Crystal & Case & Functional & Theoretical direct band gap [eV] & experiment \\
\hline
galena (lead sulphide) & +1% biaxial strain parallel to (001) & HSE06@PBE & 0.919 & unstrained PbS (rocksalt, Fm-3m): smallest direct gap 0.41 eV (300 K) \\